{"compound": "Cu(100) [Fm-3m] on a Ti4O5(001) [I4/m] substrate", "method": "r2SCAN+rVV10", "separation work [J/m2]": 1.80, "minimum atom–atom distance between film and substrate [Å]": 2.35, "work function difference (Cu minus Ti4O5) [eV]": 2.54}
{"compound": "P63/mmc Ru(0001) on P4mm BaTiO3(110)", "method": "r2SCAN+rVV10", "remark": "this method failed a lab check: work of separation", "separation work [J/m2]": 1.39}
{"compound": "Al(111) [Fm-3m] on an AlGaN2(110) [Pmc21] [wurtzite (10-10)] substrate, fit 2", "method": "r2SCAN+rVV10", "remark": "this method failed a lab check: work of separation", "separation work [J/m2]": 1.85}
{"compound": "anti-anatase-structured Mo2N(101)/CuAu(101) interface", "method": "r2SCAN+rVV10", "ideal work of separation (W_sep) [J/m2]": 2.23, "W_adh (upper limit 2 × metal surface energy) [J/m2]": 2.23, "contact angle [degrees]": 54.3, "interfacial spacing d [Å]": 2.05}
{"compound": "ZnO(11-20) [P63mc] on a CuGaS2(101) [I-42d] substrate", "method": "r2SCAN+rVV10", "separation work [J/m2]": 0.868, "minimum atom–atom distance between film and substrate [Å]": 1.92, "interface dipole Δ [eV]": -0.526}
{"compound": "Pt(100) [Fm-3m] on a TiSb2(101) [I4/mcm] substrate, fit 3", "method": "r2SCAN+rVV10", "separation work [J/m2]": 3.79, "minimum atom–atom distance between film and substrate [Å]": 2.49, "work function difference (Pt minus TiSb2) [eV]": 1.51}
{"compound": "Ta2Ni(211) [I4/mcm] on a GeO2(100) [P42/mnm] substrate", "method": "r2SCAN+rVV10", "remark": "this method failed a lab check: work of separation", "separation work [J/m2]": 4.49}
{"compound": "W(100) [Im-3m] on a ZrRu(100) [Pm-3m] substrate, fit 4", "method": "r2SCAN+rVV10", "separation work [J/m2]": 6.65, "minimum atom–atom distance between film and substrate [Å]": 2.77, "work function difference (W minus ZrRu) [eV]": 0.0814}
{"compound": "TbAs(100) [Fm-3m] on a CaS(100) [Fm-3m] substrate", "method": "r2SCAN+rVV10", "remark": "this method failed a lab check: work of separation", "separation work [J/m2]": 1.43}
{"compound": "LaGa2(0001) [P6/mmm] on a C(100) [Fd-3m] substrate, fit 4", "method": "r2SCAN+rVV10", "remark": "this method failed a lab check: work of separation", "separation work [J/m2]": 3.26}
{"compound": "TaS2(0001) [P63/mmc] on a HoMg(100) [Pm-3m] substrate", "method": "r2SCAN+rVV10", "separation work [J/m2]": 3.05, "minimum atom–atom distance between film and substrate [Å]": 2.52, "work function difference (TaS2 minus HoMg) [eV]": 3.07}
{"compound": "Fm-3m AgCl(100) on I41/a SrZnF4(001)", "method": "r2SCAN+rVV10", "separation work [J/m2]": 0.647, "minimum atom–atom distance between film and substrate [Å]": 2.41, "interface dipole Δ [eV]": -0.0802}
{"compound": "I41/amd YPO4(110) on 4H SiC(10-10)", "method": "r2SCAN+rVV10", "separation work [J/m2]": 0.938, "minimum atom–atom distance between film and substrate [Å]": 1.55, "interface dipole Δ [eV]": -0.889}
{"compound": "ZnSnP2(110) [I-42d] on an AlGaAs2(100) [P-4m2] [zincblende (110)] substrate", "method": "r2SCAN+rVV10", "separation work [J/m2]": 1.97, "minimum atom–atom distance between film and substrate [Å]": 2.35, "interface dipole Δ [eV]": 0.112}
{"compound": "CaSc2O4(100) [Pnma] on a HfO2(101) [P42/nmc] substrate", "method": "r2SCAN+rVV10", "separation work [J/m2]": 1.12, "minimum atom–atom distance between film and substrate [Å]": 2.04, "interface dipole Δ [eV]": -1.55}
{"compound": "Ti-ended 312 MAX-structured Ti3SiC2(0001)/NiAl(110) interface", "method": "r2SCAN+rVV10", "ideal work of separation (W_sep) [J/m2]": 4.10, "W_adh (upper limit 2 × metal surface energy) [J/m2]": 4.00, "contact angle [degrees]": 0, "interfacial spacing d [Å]": 2.30}